DFT results

With r2SCAN+rVV10, we obtain for RuAgF4 (space group P21/c) a ΔEf of -1.65 eV/atom. Calculations on MnPdPt2 (space group P4/mmm) with r2SCAN+rVV10 yield a volume per atom of 14.7 Å³ per atom.